In2Ba4TeSe7 (space group P1, #1)
functional: r2SCAN
average nearest-neighbor distance for selenium atoms: 2.580 Å

GaLaTeSe (space group Pm, #6)
functional: r2SCAN
average nearest-neighbor distance for selenium atoms: 2.732 Å

Bi4Se3S5 (space group Cm)
functional: HSE06+D3
average nearest-neighbor distance for selenium atoms: 2.366 Å
average nearest-neighbor distance for sulfur atoms: 2.434 Å